DFT-PBEsol run on InY2Pd3 (space group P4/mmm) (remark: doubtful: the k-mesh, or the interpolation on it, may be too coarse) finished: DOS within ~0.2 eV of EF = 0.537 states/eV per atom
r2SCAN+rVV10+SOC run on C2H18ZnN2O12S2 (space group P-1), at 1 GPa finished: V/N = 8.0 Å^3/atom
SCAN run on Fe6GaGe (space group P-6m2) finished: reflectance at 589 nm = 57.02 %, refractive index at a wavelength of 589 nm = 3.319, extinction coefficient κ (λ = 589 nm) = 3.498, refractive index at a wavelength of 193 nm = 2.063, extinction coefficient κ (λ = 193 nm) = 2.106
DFT-PBEsol run on NaBiS2 (space group I41/amd), -0.5% uniaxial strain along [110] finished: total energy per atom referenced to zero strain = 0.139 meV/atom, tension-positive uniaxial stress = -0.362 GPa
DFT-PBEsol run on rhombohedral perovskite LaCoO3 finished: theoretical Eg = 0.00 eV; vs expt.: band gap 0.5 eV (perovskite, low-spin state, t2g to eg gap)
DFT-HSE06 run on PbHgSi2P4 (space group I-4) finished: DOS within ~0.2 eV of EF = 0.084 states/eV per atom
DFT-r2SCAN run on La6Sn3N2 (space group I4/mmm) finished: D_calc = 6.140 g/cc, average distance from each atom to its closest neighbor = 2.710 Å, unit-cell parameter a = 4.993 Å, unit-cell parameter c = 26.42 Å, mean distance between the nitrogen site and the 5 closest atoms = 2.513 Å
DFT (LDA) run on PuRuB4 (space group Cmmm), uniaxial [010] strain of +3% (remark: not the ground state) finished: theoretical Eg = 0.00 eV
WC run on Mn5Fe2Pt3 (space group P4/mmm) finished: DOS within ~0.2 eV of EF = 0.726 states/eV per atom, spin polarisation of the electronic states near the Fermi level = 37.76 %, highest spin moment of any atom = 3.797 Bohr magnetons
rVV10 run on WPt3S8 (space group C2/m) finished: D_calc = 7.299 g/cc, average distance from each atom to its closest neighbor = 2.429 Å, unit-cell parameter a = 12.20 Å, lattice parameter b = 3.567 Å, unit-cell parameter c = 12.24 Å, lattice parameter β (conventional cell) = 118.8 degrees
r2SCAN+D3(BJ) run on BiSbSe2Te (space group P3m1) finished: D_calc = 6.743 g/cc, average distance from each atom to its closest neighbor = 2.934 Å, unit-cell parameter a = 4.160 Å, unit-cell parameter c = 10.12 Å, mean distance between the bismuth site and the 6 closest atoms = 2.961 Å
DFT (LDA) run on ordered GaAs0.375Sb0.625 (space group P3m1) (remark: doubtful: it includes the strain energy of another functional's geometry) finished: heat of formation = -0.16 eV/atom
DFT-PBEsol run on RbLi2YCl6 (space group R-3) (remark: without LO-TO splitting) finished: highest phonon wavenumber at q = 0 (without LO–TO splitting) = 322 cm^-1
vdW-DF3-opt2 run on C2H8MgN2O4S2 (space group P21/c), pressurized to 8 GPa finished: theoretical minimum direct band gap = 3.742 eV
rMGGAC run on Zr4S5Se2Te (space group P3m1), at 6 GPa (remark: doubtful: the average over energy may be far from the value at the Fermi level itself, and can even change the other way) finished: DOS within ~0.4 eV of EF = 0.341 states/eV per atom
PBEsol+D3(BJ) run on C11H24Cl6Al2Te2 (space group P-1) (remark: doubtful) finished: effective mass of electrons = 4.86 m_0
DFT-r2SCAN run on La2ScInN (space group P4/mmm) finished: D_calc = 6.182 g/cc, average distance from each atom to its closest neighbor = 2.626 Å, unit-cell parameter a = 5.190 Å, unit-cell parameter c = 4.503 Å, mean distance between the lanthanum site and the 2 closest atoms = 2.595 Å
DFT-r2SCAN run on CuSnZn2O4 (space group P2/m) finished: heat of formation = -1.25 eV/atom
DFT-PBEsol run on Fe5Si2Ge (space group I4/mmm) finished: DOS within ~0.2 eV of EF = 0.554 states/eV per atom, spin polarisation of the electronic states near the Fermi level = 61.54 %, highest spin moment of any atom = 2.434 Bohr magnetons
DFT-PBEsol run on RhNi2Cu2Al5 (space group P4mm), +0.5% biaxial strain in the (001) plane (remark: doubtful) finished: total energy per atom referenced to zero strain = 0.308 meV/atom
AM05 run on NaRhCl6 (space group R-3) (remark: doubtful: the cells may be in different spin or electronic states, so their differences needn't come from the stated change) finished: DOS within ~0.2 eV of EF = 0.979 states/eV per atom
rev-vdW-DF2 run on SbOBr2I (space group C2/m) finished: V/N = 28.2 Å^3/atom
BEEF-vdW run on AlGa3Sn4Te4 (space group Pm) (remark: doubtful: it includes the strain energy of another functional's geometry) finished: heat of formation = -0.16 eV/atom
DFT-r2SCAN run on YGa3 (space group Pm-3m), ε_biax = -1% in the (001) plane finished: D_calc = 6.576 g/cc, average distance from each atom to its closest neighbor = 2.972 Å, minimum first-shell distance around Ga = 2.972 Å, longest Ga bond length in the first coordination shell = 2.993 Å, perpendicular strain ε⊥ along the (001) normal = 0.396 %